Simulation summary

When a Co atom occupying a Ga lattice site (CoGa) in MAX-phase Ti2GaC (1 out of 8) is calculated with HISS, the N(E) within ~0.4 eV of EF is 0.290 states/eV per atom, the spin polarization P close to the Fermi level is 4.29 %, the total spin magnetic moment of the cell is 2.718 μB and the largest on-site spin moment is 2.596 μB.
When Mg3AgIn12 (space group P4/mmm) is calculated with GAM, the N(E) within ~0.4 eV of EF is 0.432 states/eV per atom.
We ran r2SCAN on Zn3Mo2O9 (space group P21/m) and found that its calculated widest band gap in the vicinity of the Fermi level is 3.265 eV and its calculated occupied-unoccupied gap is 3.265 eV.
We ran PBEsol on V substituting for Nb in NbMo7 (space group P4/mmm) (1 in 4) and found that its substitution energy E_sub is -0.02 eV.
We ran r2SCANh on Cr1 I1 Te2 (space group C2/m) and found that its calculated widest band gap in the vicinity of the Fermi level is 0.692 eV, its calculated occupied-unoccupied gap is 0.692 eV and its largest on-site spin moment is 3.393 μB.
When Ca2 Ge1 N4 Si3 Sr2 (space group Pm) is calculated with PBEsol, the mean atomic volume is 16.0 Å^3/atom.
When a Cd atom occupying a Sc lattice site (CdSc) (site 2 of 2) in Ga1 In1 N3 Sc1 (space group P3m1) (1 out of 6) is calculated with PBEsol (remark: doubtful), the total spin magnetic moment of the cell is 0.331 μB and the largest on-site spin moment is 0.071 μB.
We ran HSE06 on Bi1 Pd4 Pt4 (space group I4/mmm) and found that its calculated band gap is 0.00 eV.